Calculated properties

formula	space group	method	V/N [A^3/atom]
Ca6Sn2NS	Fm-3m	r²SCAN+rVV10	25.9
NpMgPd6	P4/mmm	r2SCAN	16.4
Cu3ZnF8	Cm	r²SCAN+U	13.3
CsRbAgP	Ama2	r²SCAN+rVV10	32.3